| Compound | Symmetry | Case | Method | Remark | Transition level above valence band (+1/0) [eV] | Transition level below conduction band (+1/0) [eV] |
|---|---|---|---|---|---|---|
| 4H-SiC | #186 | Cu-for-Si substitution (CuSi), on the hexagonal site of Si, net spin 2 μB at charge +1 and 3 μB at charge 0 | HISS | the spin is unsure; this method missed its lab check | 0.16 | 3.52 |